clean TiN(100) versus amorphous Al2O3 with a surface OH density of 7.2 per nm², initial uptake of TiCl4 with no inhibitor, precursor pressure of 10 Pa by transition-state theory on r2SCAN+rVV10 (no better than guessing on published processes) (remark: this method missed its lab check on sticking probabilities; first steps on ideal surfaces, not a film's selectivity; one patch of a glass that a learned potential made; the slab has a lower form; this approach missed its lab check on selectivity; uptake on TiN(100) may be too high) -> log₁₀(r(TiN(100))/r(Al2O3)), T = 150 °C 0.0, log₁₀(r(TiN(100))/r(Al2O3)), T = 250 °C 0.0, log₁₀(r(TiN(100))/r(Al2O3)), T = 350 °C 0.0
Si, Nb at an interstitial site (Nb_i), charge 0, spin 1/2, about C3v symmetry, nucleus: Si with 4 Si at 2.33 to 2.35 Å, 4.53 Å from the atom with the most spin, mean of 3 alike by HSE (remark: sensitive to the k-mesh) -> spin-up minus spin-down electron count in the atom's Voronoi cell 0.004 electrons, integrated s spin density inside the atomic PAW sphere 0.001 electrons, PAW-sphere p spin population of the atom 0.001 electrons
gaseous IrCl3(OH), name: trichloro(hydroxo)iridium by B2GP-PLYP-D3(BJ)//ωB97X-D3(BJ) -> electronic energy of the S = 1/2 state relative to the S = 3/2 state 0.17 eV
gaseous BF(OH), name: fluoro(hydroxo)boron by ωB97X-D3(BJ) -> interatomic distance d(B-F) 1.319 Å, interatomic distance d(B-O) 1.348 Å, F–B–O angle 121 deg
In-Ga-Zn oxide (amorphous, 2:1:1 metal atomic ratio), In atom (bonded to 6 O; 3.56 Å from the defect) at an O vacancy holding one H (charge -1; as H on metal; the missing O was bonded to 3 In and 1 Zn; nearest metals Zn at 1.8 Å, In at 2.2 Å, In at 2.7 Å, In at 2.8 Å and In at 3.4 Å) by r²SCAN (remark: such values missed their lab check, which had only other elements; a learned potential made the glass; it may ionize in a larger cell; metals trap two of the electrons, and in HSE06 such forms are almost never as stable as charge +1) -> QCC C_Q for In-115 -191 MHz, EFG tensor asymmetry 0.74
reaction Ir(EtCp)(chd)* → Ir(chd)* + (EtCp)* on Ir(111), chd: 1,3-cyclohexadiene by harmonic transition-state theory on RPBE//rev-vdW-DF2 (remark: DFT didn't follow the whole path; the saddle is mainly another motion than the bond's breaking) -> log10 of the backward rate constant in site⁻¹ s⁻¹ at 300 °C and unit coverages -15.2, log10 of the reactive sticking probability at 300 °C -19.2
thermal ALD of RhSi on Si-terminated MnP-type RhSi(011) (axes b < a < c) from Rh(CH2CHCH2)(CO)2, then SiH2Cl2, doses: 10 Pa for 2 s then 100 Pa for 10 s, with 5 s purges by a mean-field microkinetic model on r2SCAN+rVV10//rev-vdW-DF2 (worse than guessing on published processes) (remark: this model missed its lab check; growth from the precursor alone may be false; the model has no sink for the precursor's carbon, so any that stays limits growth; some by-products' volatility is assumed; no growth of RhSi, with solid C favoured; that may be false, as this functional puts deposition too far uphill) -> net Rh growth per cycle at 100 °C 0.00 atoms/nm², net Si growth per cycle at 100 °C 0.00 atoms/nm²
S at the Σ9 (221)[1-10] symmetric tilt grain boundary in fcc Rh, interstitial, 2.31 solute atoms per nm² by LAK + Landauer transport (remark: the same calculation in r2SCAN missed its lab check on pure metals' clean boundaries; may not be converged) -> impurity-induced excess boundary resistance (resistance × area) 0.088 fΩ m², area-specific resistance 0.484 fΩ m², mean electron reflection probability 52.4 %, specific Landauer conductance (per unit area) 1.082 ×10¹⁵ S/m²
H-terminated Si0.75Ge0.25(001)-(2×1), reaction H* + H* → H2(g) (recombinative desorption) at neighbouring atoms of two dimers in one row (Si-H and Si-H), periodic surface cell, 2.41 nm² by r2SCAN+rVV10 (remark: one random arrangement of the alloy) -> E_ZPE(TS) − E_ZPE(initial state) -0.10 eV, zero-point energy correction to the reaction energy to the separated products -0.16 eV
intermetallic NbRh (space group Pmma), J ⟂ [010] within the (100) surface plane, single crystal, Fuchs-Sondheimer-type diffuse surfaces with p = 0 by PBEsol + a Boltzmann size-effect model (remark: not checked against measurements; its bulk resistivity comes from a calculation that missed its lab check; the lattice has imaginary phonons at 295 K in one or more functionals) -> resistivity of a 5 nm wide square wire at 295 K 36.3 micro-ohm cm, resistivity of a 10 nm wide square wire at 295 K 30.6 micro-ohm cm, resistivity of a 20 nm wide square wire at 295 K 28.0 micro-ohm cm
B2H6 adsorbate on the clean (0001) surface of cobalt, coverage 1.19 per nm², reacted: split into B2H5 (on Co) and H (on Co), 2 B-H bonds opened by rev-vdW-DF2 -> shortest B-Co bond length between adsorbate and surface 2.07 Å
two-atom system of uncharged Ti and Bi in free space, lowest-energy electronic solution found, vs. two non-interacting atoms by scalar-relativistic ωB97M-V (remark: not checked against measurements) -> interaction energy ΔE_int at 0.3 Å 10223.8 eV, interaction energy ΔE_int at 0.35 Å 6843.2 eV, interaction energy ΔE_int at 0.4 Å 4691.2 eV, interaction energy ΔE_int at 0.45 Å 3325.8 eV, interaction energy ΔE_int at 0.5 Å 2429.4 eV, interaction energy ΔE_int at 0.6 Å 1358.4 eV